Q: What does RPBE give for a Si dangling bond (three Si back-bonds) near the interface of SiO2 on Si0.75Ge0.25(001) coherently strained to Si (0.8 Å into the Si0.75Ge0.25 from interface 2, total charge 0, reaction: Si• + H2O → Si-OH + H) (remark: one path at one site in one model; the bonds that change differ from those named; the released atom ends up bonded, not free; not checked against measurements)?
A: The reverse barrier is 0.80 eV.

Task: estimate the LAK on r²SCAN geometries result for an In atom (neighbours O at 2.04, 2.15, 2.16 and 2.29 Å; H at 1.85 Å; nearest metal In at 3.22 Å; 1.85 Å from the defect) at an O vacancy holding one H (charge +1; as H on metal; the missing O was bonded to 2 In, 1 Ga and 1 Zn; nearest metals In at 2.0 Å, In at 2.2 Å, Ga at 2.3 Å, Zn at 2.9 Å and Ga at 3.3 Å) in amorphous 3:1:2 indium-gallium-zinc oxide (remark: such values missed their lab check, which had only other elements; a learned potential made the glass).
Answer: nuclear quadrupole interaction constant C_Q(¹¹⁵In) 163 MHz and quadrupolar asymmetry parameter η_Q 0.38